First-principles data

Compound; Symmetry; System; Functional; Remark; Result
disilicon dinitride oxide; -; O knock-on, sinoite structure, axes c < b < a, bonded to 2 Si, 200-atom cell at 0 K, kicked about 3° off [001], 79° from pointing at a bonded neighbour, on a line that passes 0.2 Å from the O atom 4.8 Å ahead, one trajectory after a recoil of 17.2 eV; RPBE on r²SCAN geometries; not checked against measurements; stored energy E_stored of the displacement damage after structural relaxation 7.80 eV
MoS2; -; recoiling Mo atom, 2H polytype, bonded to 6 S, 150-atom cell at 0 K, at r2SCAN+rVV10's lattice, kicked along [-1 0.73 0.27 -0.02], 55° from pointing at a bonded neighbour, on a line that passes 0.8 Å from the Mo atom 3.1 Å ahead, one trajectory after a recoil of 42.8 eV; r2SCAN meta-GGA; "not checked against measurements; run without spin, though a magnetic state lies lower"; stored energy E_stored of the displacement damage after structural relaxation 9.20 eV
aluminium arsenide; F-43m; As knock-on, bonded to 4 Al, 144-atom cell at 0 K, kicked along [0.17 -1 0.01], 48° from pointing at a bonded neighbour, on a line that passes 1.6 Å from the Al atom 4.4 Å ahead; r²SCAN molecular dynamics; not checked against measurements; stored energy E_stored of the relaxed displacement damage from a primary knock-on atom of 17.2 eV 7.84 eV
aluminium trifluoride; -; F knock-on, α-AlF3 structure, bonded to 2 Al, 176-atom cell at 0 K, kicked about 3° off the line of one of its bonds, away from that neighbour, 29° from pointing at a bonded neighbour, 57° from the c axis, on a line that passes 0.8 Å from the F atom 5.0 Å ahead; r²SCAN molecular dynamics; not checked against measurements; "stored energy E_stored of the relaxed displacement damage from a primary knock-on atom of 39.1 eV 5.36 eV; stored energy E_stored of the relaxed displacement damage from a primary knock-on atom of 42.8 eV 5.53 eV"
boron nitride; F-43m; B knock-on, bonded to 4 N, 184-atom cell at 0 K, kicked along [1 1 0.17], 28° from pointing at a bonded neighbour, on a line that passes 0.3 Å from the B atom 2.5 Å ahead; r²SCAN molecular dynamics; not checked against measurements; stored energy E_stored of the relaxed displacement damage from a primary knock-on atom of 51.4 eV 14.17 eV
WS2; -; recoiling W atom, 2H polytype, bonded to 6 S, 150-atom cell at 0 K, at r2SCAN+rVV10's lattice, kicked along [-1 0.73 0.27 -0.02], 55° from pointing at a bonded neighbour, on a line that passes 0.8 Å from the W atom 3.1 Å ahead, one trajectory after a recoil of 51.4 eV; r2SCAN meta-GGA; not checked against measurements; stored energy E_stored of the displacement damage after structural relaxation 13.58 eV
GaInAs2; -; Ga knock-on, CuAu-ordered zinc blende structure, bonded to 4 As, 144-atom cell at 0 K, kicked about 3° off [111], 5° from pointing at a bonded neighbour, on a line that passes 0.2 Å from the As atom 2.5 Å ahead, one trajectory after a recoil of 13.1 eV; HSE06 on r²SCAN geometries; not checked against measurements; stored energy E_stored of the displacement damage after structural relaxation 3.60 eV
diantimony tritelluride; -; Sb knock-on, tetradymite structure, bonded to 6 Te, 140-atom cell at 0 K, at r2SCAN+rVV10's lattice, kicked about 3° off the line of one of its bonds, away from that neighbour, 3° from pointing at a bonded neighbour, 127° from the c axis, on a line that passes 0.2 Å from the Te atom 3.2 Å ahead, one trajectory after a recoil of 22.6 eV; PBEsol on r²SCAN geometries; not checked against measurements; stored energy E_stored of the displacement damage after structural relaxation 2.55 eV
InGaZnO4; -; recoiling O atom, layered, Ga/Zn-ordered structure, axes b < a < c, bonded to 2 Ga and 2 Zn, 182-atom cell at 0 K, kicked along [0.08 1 0.03], 40° from pointing at a bonded neighbour, on a line that passes 0.6 Å from the O atom 3.2 Å ahead, one trajectory after a recoil of 17.2 eV; RPBE on r²SCAN geometries; not checked against measurements; stored energy E_stored of the displacement damage after structural relaxation 5.38 eV
gallium(III) antimonide; F-43m; Sb knock-on, bonded to 4 Ga, 144-atom cell at 0 K, kicked along [0.32 -0.48 1], 26° from pointing at a bonded neighbour, on a line that passes 1.2 Å from the Ga atom 2.4 Å ahead, one trajectory after a recoil of 11.9 eV; r2SCAN meta-GGA; not checked against measurements; stored energy E_stored of the displacement damage after structural relaxation 4.07 eV
tungsten(IV) selenide; -; W knock-on, 2H polytype, bonded to 6 Se, 150-atom cell at 0 K, at r2SCAN+rVV10's lattice, kicked along [-1 0.52 0.48 0.11], 36° from pointing at a bonded neighbour, on a line that passes 0.9 Å from the W atom 3.2 Å ahead; r²SCAN molecular dynamics; not checked against measurements; stored energy E_stored of the relaxed displacement damage from a primary knock-on atom of 51.4 eV 6.86 eV
aluminium nitride; P6_3mc; Al knock-on, wurtzite structure, bonded to 4 N, 192-atom cell at 0 K, kicked about 3° off [000-1], 69° from pointing at a bonded neighbour, on a line that passes 0.2 Å from the N atom 3.1 Å ahead, one trajectory after a recoil of 106 eV; HSE06 on r²SCAN geometries; not checked against measurements; stored energy E_stored of the displacement damage after structural relaxation 11.82 eV
gallium monophosphide; F-43m; P knock-on, bonded to 4 Ga, 144-atom cell at 0 K, kicked about 3° off [110], 33° from pointing at a bonded neighbour, on a line that passes 0.2 Å from the P atom 3.9 Å ahead, one trajectory after a recoil of 15.7 eV; RPBE on r²SCAN geometries; not checked against measurements; stored energy E_stored of the displacement damage after structural relaxation 3.90 eV